First-principles data

formula; space group; case; lab value; theory; remark; static dielectric constant
MgHfN2; I-42d; -; -; GGA-PBEsol; -; 10.0
La4SeS3F4; Fmm2, #42; -; -; r²SCAN; -; 18.3
spinel CdAl2O4; -; +4.5% shear, axes [110] and [001]; -; r²SCAN; -; 9.3
NaBrF2; P6_3/mmc, #194; P = 8 GPa; -; GGA-PBEsol; doubtful; 5.0
Ba2AlTaO6; Fm-3m, #225; -; -; GGA-PBEsol; -; 23.6
CsRbLiInH6; P3m1, #156; -; -; GGA-PBEsol; -; 10.7
Mg2Zn2SSe3; P3m1; -2% uniaxial strain along [11-20]; -; GGA-PBEsol; -; 8.7
MgO; P3m1, #156; +2.4% shear, axes [1-100] and [11-20]; unstrained MgO (phase not stated): static permittivity 9.65 (298 K, 10 kHz to 1 MHz); r²SCAN; -; 5.7
PbMgSSe; C2/m; -; -; GGA-PBEsol; doubtful; 40.9
In2Al3GaAs4P2; Cm; -; -; GGA-PBEsol; doubtful; 13.6
Na2LiAg3C6; R32, #155; +1.5% [11-20] uniaxial strain; -; GGA-PBEsol; -; 5.4
SrLa2SnO6; R-3, #148; -4.5% [11-20] uniaxial strain, lateral dimensions fixed; -; r²SCAN; -; 24.1
Rb2In2SiGe3O12; P1, #1; -; -; r²SCAN; -; 7.8
CdHe2HfF6; Fm-3m, #225; cell parameters taken from CdHe2TiF6; -; GGA-PBEsol; -; 7.3
Ir4Sb3AsSe4; R3, #146; -; -; N12; -; 23.7
10H-ZnS; P6_3mc, #186; biaxially strained by -0.8% in the (0001) plane; unstrained ZnS (phase not stated): static permittivity 8.7 (polycrystal, 298 K, DC); r²SCAN; -; 8.4